Calculated properties

1. amorphous HfO2 with 6.7 OH per nm², reaction O-H* + Hf(NMe2)4 → O-Hf(NMe2)3* + HNMe2 (Hf(NMe2)4 = tetrakis(dimethylamido)hafnium) at a full inhibitor layer of butanethiol (bound by BuSH + OH* → C4H9S* + H2O; 3.3 per nm²), 1.19 nm² cell, gas at 10 Pa: transition-state theory on HSE06-D3(BJ)//r2SCAN+rVV10 (remark: not checked against measurements; no saddle was found; one patch of a glass that a learned potential made; the products lie above the transition state; with estimated vibrations) lg(r_net / s⁻¹) per site, competing pathways excluded, T = 150 °C -2.4, lg(r_net / s⁻¹) per site, competing pathways excluded, T = 250 °C -3.4, lg(r_net / s⁻¹) per site, competing pathways excluded, T = 350 °C -4.0
2. aqueous cleavage of the Si-Si bond of SiH(OH)-SiH2 in the ring SiH(OH)(SiH2)4 (a cluster model of amorphous silicon) by HF, 3 added explicit waters, c(etchant) = 1 mol/L, along the associative path: LC-ωPBE-D3(BJ)/SMD//B3LYP-D4 (remark: this method missed its lab check; in ωB97M-V/SMD it lies below a neighboring minimum, so is no barrier from that side) G(TS3, H transfer) − G(isolated reactants) at 25 °C 63.6 kJ mol⁻¹
3. CoCp(CO)2 adsorbed on 4H-SiC(0001), with one OH on each top Si atom, coverage 1.02 per nm², intact: r2SCAN+rVV10 (remark: an idealized termination) shortest nonbonded H···O distance between adsorbate H and surface O 2.35 Å, largest change in cobalt-carbon bond length on adsorption 0.023 Å, largest change in C–C bond distance upon adsorption 0.013 Å
4. aqueous cleavage of the B-O bond of [B(OH)3-OSiH3]⁻ (a cluster model of borosilicate glass) by HF with H3O⁺, 3 further explicit waters, etchant at 1 mol/L, its parts already together, dissociative path: r2SCAN-D4/SMD//B3LYP-D4 (remark: this method missed its lab check) relative Gibbs energy of the pre-reactive complex (25 °C, separated reactants as zero) -39.1 kJ mol⁻¹, Gibbs energy of the first transition state relative to the separated reactants (B-O breaks, 25 °C) -15.3 kJ/mol, free-energy change at 25 °C from the separated reactants to the intermediate with the bond broken and the site left vacant -50.8 kJ mol⁻¹, ΔG_TS2 (B-F bond forming + H transfer, T = 25 °C, relative to the free reactants) -22.5 kJ mol⁻¹, Gibbs free energy of the product complex relative to the separated reactants at 25 °C -47.1 kJ mol⁻¹
5. reaction Ru(Me-amd)2(CO)2(g) + 3 HCHO(g) → Ru(s) + 2 C2H4(g) + 4 HCN(g) + 5 CO(g) + 6 H2(g), Me-amd: N,N'-dimethylacetamidinate: RPBE//rev-vdW-DF2 (remark: this method missed its lab check, putting depositions too far uphill) E_elec(products) − E_elec(reactants) 8.89 eV, ΔrG at 200 °C, pi = 1 bar for every gas -1.50 eV, ΔrG at 300 °C, pi = 1 bar for every gas -3.30 eV, ΔrG at 400 °C, pi = 1 bar for every gas -5.11 eV
6. amorphous In-Zn oxide (In:Zn = 1:1), In atom (neighbours O at 2.05, 2.06, 2.14, 2.23 and 2.25 Å; nearest metal Zn at 3.09 Å; 4.46 Å from the defect) at an O vacancy holding two H (charge +1; as two H on metals; the missing O was bonded to 2 In and 1 Zn; nearest metals Zn at 1.8 Å, In at 2.1 Å, In at 2.2 Å, In at 3.2 Å and In at 3.4 Å): HSE06 on r2SCAN geometries (remark: a learned potential made the glass; the structure isn't a minimum in HSE06; this form is never the stable one in HSE06) s-projected atomic spin population (PAW sphere) -0.002 electrons, on-site p spin magnetisation within the PAW radius -0.001 electrons, d component of the site-projected spin magnetisation (PAW sphere) 0.001 electrons
7. F at an interstitial site in amorphous In-Ga-Zn oxide (In:Ga:Zn = 1:4:1 at. ratio), site where it relaxes to a fluoride ion in the -1 charge state, F coordinated to Ga (1.94 Å) and In (2.32 Å), Fermi level at the CBM, relative to ½F₂: HISS (remark: a learned potential made the glass; not checked against measurements; one site in one model) formation energy of the defect in the -1 charge state -3.86 eV
8. interstitial H near the interface of Si3N4 on Si(001), 1.3 Å into the amorphous Si3N4 from interface 2, bonded to 1 N at charge +1, bonded to 1 Si at charge -1: DFT (r2SCAN) (remark: one site in one model; a lower state of another sort isn't counted; the defect moves or rebonds away from this site; its depth differs with its charge; the same calculation in HSE06 missed its lab check) effective correlation energy U for defect charge q = 0 -2.66 eV
9. the gas-phase dissociation BiOCl⁺ → BiO⁺ + Cl: ωB97M-V//ωB97X-D3(BJ) (remark: not checked against measurements) ΔE_diss(0 K) 1.61 eV
10. N dangling bond (backed by three Ga) with added H near the interface of SiO2 on the polar faces of GaN, in the GaN, 1.1 Å away from interface 2 with SiO₂, nitrogen face (000-1): DFT (r2SCAN) (remark: one site in one model; a lower structure may be missing; not checked against measurements) energy change upon passivation, with atoms supplied by or released as H₂ molecules and the Fermi energy at the center of the GaN bandgap (negative when exothermic) -2.58 eV
11. gas-phase oxidative addition of SiH₂Cl₂ to Ir(CH₂CHCH₂)(CO)₂ to form Ir(CH₂CHCH₂)(SiH₂Cl)Cl(CO)₂: ωB97X-D3(BJ) Hirshfeld charge on Ir in the product 0.12 e
12. solid Ga(acac)(Me)2, hypothetical molecular crystal built by substitution into the In analogue's structure, P-1, 2 f.u. per primitive cell: rev-vdW-DF2 (remark: this method missed its lab check on differences between like compounds) vibrational zero-point energy of the vapour relative to the solid -4.6 kJ mol⁻¹
13. gas-phase ligand exchange ScCp2Cl + AlH3 → ScHCp2 + AlH2Cl: ωB97X-D3(BJ) reaction entropy ΔSr (298 K, 1 bar) 11.6 J/(mol K), vibrational zero-point term in ΔrH -0.6 kJ mol⁻¹
14. MgO (Fm-3m), S on O's site: hybrid DFT (HSE06) (remark: a charge may not be stable; a further charge may be stable) maximum stable charge state 3 e
15. C-type Sc₂O₃, C_O defect: DFT (r2SCAN) (remark: this charge state isn't settled) dNN(C–O) at q = +1 1.42 Å, Δr(C) from the lattice site, q = +1 0.78 Å
16. bare W(110) slab, reaction [C2H5O]* + Ru(tmm)(CO)3 → [C2H5O]Ru(tmm)(CO)2* + CO (Ru(tmm)(CO)3 = tricarbonyl(trimethylenemethane)ruthenium) at a full inhibitor layer of ethanol (bound by EtOH → C2H5O* + ½ H2; 6.7 per nm²), less one molecule per cell,, lateral cell area 1.48 nm², under 10 Pa of gas: transition-state theory on optB88-vdW//r2SCAN+rVV10 (remark: not checked against measurements; from a constrained structure, not a true saddle; the final products' energy is unknown; the reference layer relaxed to a lower form; with estimated vibrations) lg(r_net / s⁻¹) per site, competing pathways excluded, T = 150 °C -48.7, lg(r_net / s⁻¹) per site, competing pathways excluded, T = 250 °C -40.1, lg(r_net / s⁻¹) per site, competing pathways excluded, T = 350 °C -34.1
17. w-AlN:La with La at 16.7% of cation sites, (0001) film, biaxial strain ε = +3%, one quasi-random cation arrangement in an Al₄₀La₈N₄₈ cell: DFT (r2SCAN) (remark: not checked against measurements) a 3.348 Å, lattice parameter c 5.094 Å
18. amorphous InGaZnO4, O atom (of a hydroxyl; neighbours Zn at 2.00 Å (which has 5 O), Zn at 2.07 Å (4 O), In at 2.16 Å (6 O); H at 0.994 Å; 0.99 Å from the defect) at interstitial H (charge +1; as a hydroxyl; nearest metals Zn at 2.3 Å, Zn at 2.4 Å, Zn at 2.5 Å, In at 2.5 Å and In at 2.7 Å): LAK ΔSCF on r2SCAN geometries (remark: a learned potential made the glass; without the cell's charged background, about 0.2 eV higher per unit of positive charge) O 1s XPS binding energy shift vs. the mean over O atoms in the defect-free film 1.24 eV
19. β-Si₃N₄(0001) slab with coverages of 6.0 nm⁻² for Si-H and 6.0 nm⁻² for NH, aniline adsorbed, A = 1.50 nm² per cell: r2SCAN+rVV10 adsorption-induced dipole moment per cell, positive if its positive end points away from the surface 0.21 e Å, ΔE_ZPE of adsorption 0.04 eV, entropy of adsorption in the harmonic approximation at 250 °C and 1 bar -168 J/(mol K)
20. amorphous multicomponent oxide with In, Ga and Zn cations in a mole ratio of 1:2:1, O atom (bonded to 1 Ga and 3 Zn at 1.88 to 2.08 Å), sample 1, generated by quenching, no defect introduced: DFT (r2SCAN) (remark: such values missed their lab check; a learned potential made the glass) ¹⁷O C_Q -2.49 MHz, quadrupolar asymmetry parameter ηQ 0.45
21. Ruddlesden-Popper Ca2ZrO4, (001) film at +2% biaxial strain, space group Pbca, the ideal Ruddlesden-Popper cell's axes a ≤ b: DFT (PBEsol) (remark: the same calculation in PBEsol on the r2SCAN+rVV10 structure missed its lab check) ion-clamped dielectric constant in the a direction 4.21, electronic dielectric constant ε∞ along b 4.21, electronic (ion-clamped) permittivity along c 4.06
22. wurtzite GaN, Hg_Ga defect, q = -1, defect density 1×10²⁰ cm⁻³, RTA at 300 K, without phonon-carrier scattering: HSE06 (partly with r2SCAN force constants) + T-matrix and Boltzmann transport (remark: the same calculation in r2SCAN missed its lab check on dopants that give free carriers; the defect's scattering is probably a little low; from a small supercell, whose images affect the defect strongly) frequency below which phonons carry 50% of the heat 3.6 THz, phonon mean free path at 50% cumulative thermal conductivity 130 nm
23. gaseous Fe(C4H6), name: (butadiene)iron: ωB97M-V//ωB97X-D3(BJ) (remark: a ground state's spin is unsure; spin-contaminated) E(anion//anion) − E(anion//neutral) -0.05 eV
24. splitting of adsorbed RhF into rhodium and fluorine adatoms on the (111) face of rhodium already covered with 23.8 boron atoms per square nanometer, in-plane cell area 1.01 nm²: harmonic transition-state theory on r2SCAN+rVV10//rev-vdW-DF2 (remark: the same calculation in rev-vdW-DF2 missed its lab check on clean surfaces' barriers; the surface itself rearranges; the layer rearranges into a lower form than its reference; an adsorbed state may be short-lived; the layer has a lower arrangement that the search missed; the saddle has no imaginary mode on a rigid slab; counts from the reactant's rearranged layer; the slab's lower magnetic state isn't used) log10 of the backward rate constant in site⁻¹ s⁻¹ at 300 °C and unit coverages -3.1
25. the reaction Cu(acac)2* → Cu(CH3C(O)CHC(CH2)O)(acac)* + H* on Al-terminated θ-CuAl2(001) precovered with 2.7 C2H5 per nm², 1.83 nm² cell, acac: acetylacetonate: RPBE//rev-vdW-DF2 (remark: the surface itself rearranges) ETS relative to the gas-phase reactant -0.47 eV, change in apparent activation energy relative to the clean surface, both measured from the gas phase 0.87 eV
26. the reaction Rh(s) + O2(g) → RhO2(s): r2SCAN+rVV10//rev-vdW-DF2 (remark: not checked against measurements) E_elec(products) − E_elec(reactants) -3.03 eV, ΔrG at 200 °C, pi = 1 bar for every gas -2.04 eV, ΔrG at 300 °C, pi = 1 bar for every gas -1.85 eV, ΔrG at 400 °C, pi = 1 bar for every gas -1.66 eV
27. SnCaLi (P-6m2), r²SCAN geometry: LAK + Boltzmann transport with a constant mean free path (remark: not checked against measurements) three-axis average of the transverse orbital MR at a field-mean free path product of 100 T nm 1.2 %, three-axis average of the transverse orbital MR at a field-mean free path product of 1000 T nm 32 %, orbital Δρ/ρ (B ∥ I, three-axis average, Bℓ = 100 T nm) 0.18 %, orbital Δρ/ρ (B ∥ I, three-axis average, Bℓ = 1000 T nm) 1.9 %
28. a-SiO₂ (4.1 OH/nm²), reaction O-H* + HfCp(NMe2)3 → O-Hf(C5H5)(NMe2)2* + HNMe2 (HfCp(NMe2)3 = (cyclopentadienyl)tris(dimethylamido)hafnium) at a full inhibitor layer of pivalic acid (bound by tBuCOOH + OH* → C5H9O2* + H2O; 2.8 per nm²), less one molecule per cell,, lateral cell area 1.45 nm², under 10 Pa of gas: transition-state theory on optB88-vdW//r2SCAN+rVV10 (remark: not checked against measurements; an unconfirmed saddle; one patch of a glass that a learned potential made; the separated products may be too high; the slab has a lower form; with estimated vibrations) lg(r_net / s⁻¹) per site, competing pathways excluded, T = 150 °C 0.5, lg(r_net / s⁻¹) per site, competing pathways excluded, T = 250 °C -0.1, lg(r_net / s⁻¹) per site, competing pathways excluded, T = 350 °C -0.9
29. vacuum-separated ZrO₂ (010) slab containing 6 cation planes and constructed from the antipolar orthorhombic structure (space group Pbca), +1.5% biaxially strained bare slab, indexed to a 10.1 × 5.3 × 5.1 Å cell: PBEsol on r2SCAN+rVV10 geometries (remark: not checked against measurements) surface energy γ (mean of both faces, relative to the equally strained crystal) 1.44 J/m², energy difference ΔE relative to the undeformed monoclinic (P21/c) bulk crystal 460.6 meV per cation, E_rel of the parent bulk at equal strain (ref. unstrained bulk m-phase, P21/c) 64.6 meV per cation, abs(E_vac(top face) − E_vac(bottom face)) 0.00 eV
30. molybdenum (110) surface, bare before adsorption, with 1.2 × 10¹⁴ H atoms/cm² adsorbed, surface area of 0.84 nm² per cell: RPBE//r2SCAN+rVV10 (remark: r2SCAN+rVV10 missed its lab check on level shifts) electron work function 4.40 eV, modification-induced work function change, ΔΦ 0.02 eV
31. amorphous multicomponent oxide with In, Ga and Zn cations in a mole ratio of 4:2:3, O atom (neighbours Ga at 1.92 Å (which has 3 O), Ga at 1.92 Å (4 O), Zn at 1.99 Å (4 O), In at 2.36 Å (6 O); 2.85 Å from the defect) at an O vacancy holding one H (charge -1; as H on metal; the missing O was bonded to 1 In, 1 Ga and 2 Zn; nearest metals Ga at 1.7 Å, Zn at 2.1 Å, In at 2.5 Å, Zn at 2.9 Å and Zn at 3.5 Å): LAK ΔSCF on r2SCAN geometries (remark: not checked against measurements; a learned potential made the glass; it may ionize in a larger cell; metals trap two of the electrons, and in HSE06 such forms are almost never as stable as charge +1; without the cell's charged background, about 0.2 eV higher per unit of positive charge) O 1s XPS binding energy shift vs. the mean over O atoms in the defect-free film 0.60 eV
32. a-Al₂O₃ (7.2 OH/nm²), AsH3 adsorbed, lateral cell area 1.11 nm², under 10 Pa of gas: transition-state theory on HSE06-D3(BJ)//r2SCAN+rVV10 (remark: not checked against measurements; one patch of a glass that a learned potential made; the slab has a lower form) log10 of the equilibrium site occupancy (fraction of sites) by the intact molecule at 250 °C, neglecting reactions -7.1